Task: estimate the r²SCAN and r²SCAN+rVV10 result for BiScS3 (space group P21/m).
Answer: static dielectric constant 28.5

Q: What does DFT-r2SCAN give for Ba2ZnB6O12 (space group P-1)?
A: The static dielectric constant is 7.0.

Task: estimate the DFT-r2SCAN result for BaGe2 (space group Pnma).
Answer: static dielectric constant 18.7

Task: estimate the DFT-r2SCAN result for SrMg5P4 (space group P-3m1).
Answer: static dielectric constant 17.0

Task: estimate the DFT-r2SCAN result for M'-type yttrium orthotantalate.
Answer: static dielectric constant 15.8

Q: What does r²SCAN+U and HSE06 give for Ni3Mo2O8(SeO3) (space group P-1)?
A: The static dielectric constant is 9.3.

Q: What does r²SCAN+U and HSE06 give for Ag2NiFeF7 (space group Imma)?
A: The static dielectric constant is 8.2.

Q: What does r²SCAN and r²SCAN+rVV10 give for AlPSe3S (space group P1)?
A: The static dielectric constant is 8.1.

Task: estimate the r²SCAN+U and HSE06 result for Ba3Fe3TaSi2O14 (space group P321).
Answer: static dielectric constant 13.5

Task: estimate the DFT-r2SCAN result for KSi2BO6 (space group P212121).
Answer: static dielectric constant 5.7

Q: What does PBEsol+U give for Ba2CuO3 (space group Immm)?
A: The static dielectric constant is 19.8.

Task: estimate the DFT-r2SCAN result for hexagonal InGaO3.
Answer: static dielectric constant 11.8

Task: estimate the r²SCAN and HSE06 result for Y5Ru2O12 (space group C2/m).
Answer: static dielectric constant 15.0

Task: estimate the r²SCAN and r²SCAN+rVV10 result for indium sesquiselenide (space group I41md).
Answer: static dielectric constant 8.2
Measurements on In2Se3 (phase not stated) find a static permittivity of 16.68.

Q: What does r²SCAN and PBEsol+U give for LaFeAsO (space group P4/nmm)?
A: The static dielectric constant is 30.9.

Q: What does r²SCAN and r²SCAN+rVV10 give for Sr2B2S5 (space group P1)?
A: The static dielectric constant is 7.3.